DFT results

Formula & Space group & Theory & Atomic volume [Å³ per atom] \\
\hline
Ti3S5Te & P31m & rev-vdW-DF2 & 20.4 \\
triclinic Sn$_4$Ge$_4$Se$_7$S & P1 & rev-vdW-DF2 & 25.1 \\